compound, space group, case, theory, strain energy per atom [meV per atom], avg. in-plane stress (+ = tension) [GPa]
Tl5RbCl5Br, No. 47, -0.8% biaxial strain in the (001) plane, GGA-PBE, 0.379, -0.213